Simulation summary

amorphous-phase Ga2O3, Ga atom (bonded to 4 O at 1.83 to 1.87 Å) (the 3rd highest in coupling of 3 such), no defects, quench #4; DFT (r2SCAN) (remark: such values missed their lab check; a learned potential made the glass); quadrupole coupling C_Q of ⁷¹Ga: 12.3 MHz; field-gradient asymmetry η: 0.17
amorphous indium gallium oxide with an atomic In:Ga ratio of 1:2, Ga atom (bonded to 5 O at 1.90 to 2.00 Å), no defects, quench #2; r2SCAN with semicore states (remark: such values missed their lab check; a learned potential made the glass; the sign means little, as η is near 1); quadrupole coupling C_Q of ⁷¹Ga: 17.4 MHz
amorphous-phase InGaZnO4, Ga atom (bonded to 4 O; 3.48 Å from the defect) at an O vacancy holding one H (charge +1; as H on metal; the missing O was bonded to 1 In and 3 Ga; nearest metals Ga at 2.0 Å, Ga at 2.3 Å, Ga at 2.4 Å, In at 2.5 Å and Ga at 3.7 Å); LAK on r2SCAN geometries (remark: such values missed their lab check; a learned potential made the glass); quadrupole coupling C_Q of ⁷¹Ga: 17.4 MHz
amorphous indium gallium oxide with an atomic In:Ga ratio of 1:1, Ga atom (bonded to 4 O at 1.82 to 1.88 Å) (the lower in coupling of 2 such), no defects, quench #3; r2SCAN with semicore states (remark: such values missed their lab check; a learned potential made the glass); quadrupole coupling C_Q of ⁷¹Ga: -10.3 MHz
amorphous In-Ga-Zn-O (In:Ga:Zn = 2:3:1), Ga atom (bonded to 5 O at 1.84 to 2.08 Å), no defects, quench #2; LAK on r2SCAN geometries (remark: such values missed their lab check; a learned potential made the glass); quadrupole coupling C_Q of ⁷¹Ga: -16.1 MHz
amorphous In-Ga-Zn-O (In:Ga:Zn = 1:3:2), Ga atom (bonded to 4 O; 4.00 Å from the defect) at an O vacancy holding one H (charge -1; as H on metal; the missing O was bonded to 2 In and 1 Ga; nearest metals In at 1.4 Å, In at 1.8 Å, Ga at 2.3 Å, Zn at 3.4 Å and Zn at 3.4 Å); HSE06 on r2SCAN geometries (remark: such values missed their lab check; a learned potential made the glass; metals trap two of the electrons, and in HSE06 such forms are almost never as stable as charge +1); quadrupole coupling C_Q of ⁷¹Ga: 16.2 MHz
amorphous In-Ga-Zn-O (In:Ga:Zn = 1:4:1), Ga atom (bonded to 4 O; 2.83 Å from the defect) at interstitial H (charge +1; as a hydroxyl; nearest metals Ga at 2.5 Å, Ga at 2.5 Å, Ga at 2.7 Å, Ga at 2.7 Å and Ga at 2.8 Å); DFT (r2SCAN) (remark: such values missed their lab check; a learned potential made the glass); quadrupole coupling C_Q of ⁷¹Ga: 20.4 MHz; field-gradient asymmetry η: 0.52
amorphous In-Ga-Zn-O (In:Ga:Zn = 2:1:1), Ga atom (bonded to 4 O; 3.23 Å from the defect) at interstitial H (charge -1; as a hydroxyl; nearest metals Zn at 2.4 Å, Zn at 2.5 Å, In at 2.6 Å, In at 2.8 Å and In at 3.0 Å); LAK on r2SCAN geometries (remark: such values missed their lab check; a learned potential made the glass; metals trap two of the electrons, and in HSE06 such forms are almost never as stable as charge +1); quadrupole coupling C_Q of ⁷¹Ga: 18.3 MHz
amorphous In-Ga-Zn-O (In:Ga:Zn = 2:1:2), Ga atom (bonded to 5 O; 3.36 Å from the defect) at an O vacancy (charge 0; the missing O was bonded to 2 In and 2 Zn; nearest metals Zn at 1.6 Å, Zn at 1.7 Å, In at 1.9 Å, In at 2.6 Å and Ga at 3.4 Å); LAK on r2SCAN geometries (remark: such values missed their lab check; a learned potential made the glass); quadrupole coupling C_Q of ⁷¹Ga: -13.2 MHz
amorphous In-Ga oxide (In:Ga = 1:5), Ga atom (bonded to 5 O; to 6 O without the defect; 2.28 Å from the defect) at an O vacancy holding one H (charge +1; as H on metal; the missing O was bonded to 3 Ga; nearest metals Ga at 1.8 Å, Ga at 2.2 Å, Ga at 2.3 Å, Ga at 2.8 Å and Ga at 3.4 Å); HSE06 on r2SCAN geometries (remark: such values missed their lab check; a learned potential made the glass); quadrupole coupling C_Q of ⁷¹Ga: -21.2 MHz
amorphous In-Ga-Zn oxide (In:Ga:Zn = 4:2:3), Ga atom (bonded to 4 O; 3.48 Å from the defect) at interstitial H (charge +1; as a hydroxyl; nearest metals In at 2.7 Å, Ga at 2.7 Å, In at 2.8 Å, In at 2.8 Å and Ga at 3.2 Å); LAK on r2SCAN geometries (remark: such values missed their lab check; a learned potential made the glass); quadrupole coupling C_Q of ⁷¹Ga: 14.6 MHz
amorphous In-Ga-Zn-O (In:Ga:Zn = 2:2:1), Ga atom (bonded to 4 O; 3.43 Å from the defect) at interstitial H (charge -1; as a hydroxyl; nearest metals Ga at 2.7 Å, In at 2.7 Å, In at 2.8 Å, In at 2.9 Å and In at 3.1 Å); HSE06 on r2SCAN geometries (remark: such values missed their lab check; a learned potential made the glass; metals trap two of the electrons, and in HSE06 such forms are almost never as stable as charge +1); quadrupole coupling C_Q of ⁷¹Ga: -14.8 MHz